Calculated properties

Compound	Space group	Case	Method	Remark	Electron band mass [m_e]
ordered Mg0.5Cd0.5S0.5Se0.5	P3m1	under an applied pressure of 6 GPa	AM05	-	0.18
ordered BaZr0.5Ti0.5N2	I-4	-	HLE17	-	1.45
HfPt2Se6	R-3	-	rVV10	-	0.39
As4 Cl4 Se1 Te3	P1	-	HSE06+D3(BJ)	-	0.56
Cd2 In3 O8 Sc1	R-3m	-	r2SCAN	-	0.25
O8 Sb2 Sc1 Y1	I-4m2	-	HLE16	-	0.62
I1 Se1 Y1	Pmmn	-	rVV10	doubtful	0.65
ordered ZrPtGe0.5Si0.5	R3m	-	HLE17	-	1.04
F6 Pb1 Pt1	R-3	-	AK13	doubtful	1.71
ordered Cs0.5Na0.5NbO3	Pm	-	PBEsol	doubtful: it relaxed to a cell whose proportions differ from the given one's by over 8%	0.49
ordered Mg0.5Zn0.5SiSb2	I-4	-	HSE06	-	0.17
NaBiSe2	R3m	-	r2SCAN-L	-	0.20
Ag2 C3 Cu1 N3 S1 Se2	Cm	-	BLYP+U+D3(BJ)	-	0.52
Ba4 O1 Se3	R-3m	-	LDA	-	0.41
GaPS2Se2	C2	-	TM	-	0.66
Ba1 La3 N3 O3 Sr2	Cm	-	SOGGA11	doubtful	0.78
K2 O6 Sn1 Te1	R3	-	r2SCAN	-	0.47
Al3 As2 P1	I-4m2	-	r2SCAN	doubtful	0.32
Cu2TeI6	R-3	-	r2SCAN+rVV10	-	0.47
Br6 Pb1 Rb1 Tl1	P312	-	r2SCAN+rVV10	-	0.86
Ca1 O3 Pd1	C2/m	-	r2SCAN+D3(BJ)-ATM	-	2.14
ordered Mg0.5Cd0.5Se0.25Te0.75	Amm2	-	LDA	-	0.12
Cu2InAlTe2Se2	P1	-	PBEsol	-	0.05
F2 Ge1 Sr2 Te2	P-4m2	-	SCAN+rVV10	-	0.27